At the r2SCAN+rVV10 level, the reaction B-C + HF → B-F + H-C of one molecule with one B-C bond in amorphous SiBCN (hydrogen content 8 at.%, cell composition Si28B24N54C8H10) (at one 1.55 Å bond picked for a low transition state, with the attacked B bonded to 2 N and 1 C, and the leaving C to 3 B and 1 Si at angles of 93°, 99° and 105° to the bond, with the molecule beside it, before it reacts) (remark: the glass is a bond-switching model) shows a distance of the departing carbon atom from the attacked boron atom of 1.55 Å, a distance between the attacked B and the F of the molecule of 3.11 Å, an interatomic distance between the reacting molecule's F and the migrating H of 0.99 Å and a distance between the leaving C and the transferred H of 3.07 Å.

According to DD-r2SCAN, Si on Hf's site in HfZrO4 (Pc) (an ordered alloy, in its lowest form at each charge) (remark: the supercell may bias an open shell's anisotropy; not checked against measurements) has a strain derivative of the defect formation energy, dE_f/dε, for biaxial tension in the (001) plane, q = +1, E_F at the VBM of -96 meV/% and a dE^f/dε under [100] uniaxial tension, charge state +1, E_F = E_V of -60 meV/%.

At the ωB97M-V/C-PCM//B3LYP-D4 level, the aqueous cleavage of the Si-As bond of Si(OH)3-AsH2 (a cluster model of arsenic-doped silicon) by OH⁻ (3 further explicit waters, etchant at 1 mol/L, associative path) (remark: this method missed its lab check) shows an effective activation Gibbs energy at 25 °C (maximum rise above the lowest preceding minimum, reactants included) of 57.3 kJ/mol and a log10 of the Eyring rate constant per bond (s⁻¹) at 25 °C and 1 M etchant of 2.8.

According to ωB97M-V//ωB97X-D3(BJ), RuO4⁻(g) → RuO3⁻(g) + O(g) (remark: not checked against measurements; unsure, as CCSD(T) disagrees) has a ΔE_diss(0 K) of 3.43 eV.

At the DFT (PBEsol) level, the band of the symmetric Si-Cl stretch of Cl bonded to Si (one mode per cell) at the reacting site after the step SiCl2(g) + Cl* → SiCl3* (at a surface Si atom) on chlorine-terminated Si(110) surface (cell area 1.3 nm²) (remark: the product may have lower forms) shows a mean bond distance of the stretching bonds of 2.043 Å.

According to ωB97M-V/C-PCM//B3LYP-D4, the aqueous-phase reaction of In(OH)2(OGa(OH)2(H2O))(H2O) with H2O2 to give Ga(OH)2(OOH)(H2O) and In(OH)3(H2O) (non-ionized species at 1 mol·L⁻¹ in pure water, solvent not modeled explicitly) (remark: checked against only a few measurements) has a reaction free energy at 25 °C of 53.0 kJ/mol.

According to HISS, an O vacancy near the interface of amorphous HfO2 on amorphous In2O3 (0.6 Å into the amorphous In2O3 from interface 1, total charge 0, reaction: the O vacancy + H2 → 2 H on its cations) (remark: one path at one site in one model; not checked against measurements) has a relative energy of the initial state (zero: separated neutral site and H2 gas molecule) of 0.62 eV, an E_TS − E(site⁰) − E(H2, gas) of 1.84 eV and an energy of the reaction-path end point relative to the neutral site and H2 at infinite separation of 0.49 eV.

At the DFT (r2SCAN) level, an O atom (bonded to 2 In, 1 Ga and 1 Zn; 2.87 Å from the defect) at interstitial H (charge +1; as a hydroxyl; nearest metals Ga at 2.3 Å, Zn at 2.5 Å, In at 2.5 Å, Ga at 2.6 Å and Zn at 2.9 Å) in amorphous multicomponent oxide with In, Ga and Zn cations in a mole ratio of 2:1:2 (remark: such values missed their lab check; a learned potential made the glass) shows a ¹⁷O quadrupolar coupling constant C_Q of 2.68 MHz and an EFG tensor asymmetry of 0.61.